According to PET-MAD-S 1.6 (machine-learned potential), Fr₃CuAg₂P₂ (C2/m, #12) has a shear modulus (VRH average) of 8.02 GPa, a polycrystalline Young's modulus (Hill) of 21.75 GPa, a Poisson's ratio (Hill) of 0.356, a polycrystalline longitudinal elastic wave velocity vl of 2.353 km s⁻¹, a polycrystalline transverse sound velocity of 1.113 km s⁻¹ and a Debye temperature ΘD from the average sound velocity of 117.0 K.

According to PET-OMAD-S (machine-learned potential), MgTlAlTe₄ (I4̄, #82) (fixed MgInAlTe₄ cell) has a shear modulus (VRH average) of 14.05 GPa, a polycrystalline Young's modulus (Hill) of 36.05 GPa, an elastic stiffness coefficient c11 of 39.46 GPa, an elastic stiffness coefficient c12 of 22.73 GPa, an elastic stiffness coefficient c13 of 21.74 GPa and an elastic stiffness coefficient c33 of 38.02 GPa.

According to SevenNet-0 (machine-learned potential), ErNiGa5 (P4/mmm) (on the lattice of ScNiGa5) has a shear modulus (VRH average) of 28.63 GPa, a polycrystalline Young's modulus (Hill) of 77.65 GPa, an elastic stiffness coefficient c11 of 133.4 GPa, an elastic stiffness coefficient c12 of 62.92 GPa, an elastic stiffness coefficient c13 of 72.96 GPa and an elastic stiffness coefficient c33 of 125.6 GPa.

At the EAM (force field) level, Pt₄PdNi₅ (P4/mmm, #123) shows a shear modulus (VRH average) of 56.35 GPa, a polycrystalline Young's modulus (Hill) of 154.6 GPa, an elastic stiffness coefficient c11 of 285.7 GPa, an elastic stiffness coefficient c12 of 140.5 GPa, an elastic stiffness coefficient c13 of 182.4 GPa and an elastic stiffness coefficient c33 of 227.9 GPa.